PBEsol gives rhombohedral intermetallic Au₃AgSn₄ (R3) a cell length a of 8.644 Å, a length of lattice vector c of 7.920 Å, a calculated density of 11.41 g/cm3 and an average distance from each atom to its closest neighbor of 2.840 Å.

rev-vdW-DF2 gives trigonal InSiTe₃ (P3̄1m) (+1.5% shear strain between [11-20] and [1-100]) an onset of the high-absorption region (α ≥ 10/μm) of 1.177 eV, a spectral reflectance at 589 nm of 42.02 %, a real part of the complex refractive index at 589 nm of 3.755, a k (589 nm) of 1.815, a real part of the complex refractive index at 193 nm of 0.962 and a k (193 nm) of 2.315.

HSEsol predicts that orthorhombic Mn₃In₂Si (manganese indium silicide) (Cmmm) has an electronic density of states near the Fermi level (within about 0.2 eV) of 0.438 states/eV per atom and a spin polarisation near the Fermi level of -32.53 %.

PBEsol gives monoclinic intermetallic Cu₃Rh₂PtNi₂ (Cm) a V/N of 12 Å^3/atom.